Calculated properties

tetragonal lutetium digermanate, evaluated at temperature T = 300 K | DFT-r2SCAN | lattice contribution to the thermal conductivity: 4.7 W/mK | lattice contribution to thermal conductivity in the isotopically pure limit: 4.7 W/mK | lattice thermal conductivity at a grain size of 100 nm: 3.0 W/mK | thermal diffusivity due to phonons: 1.9 mm²/s | ρc_v: 2.46 MJ/(m³ K) | heat-capacity-weighted relative anharmonic linewidth (% of phonon frequency): 1.9
CrGa2O8Sb in Cmmm, No. 65, evaluated at temperature T = 300 K | r2SCAN+U | κ_L along a: 14 W/mK | κ_L,b: 8.8 W/mK | κ_lat (c axis): 16 W/mK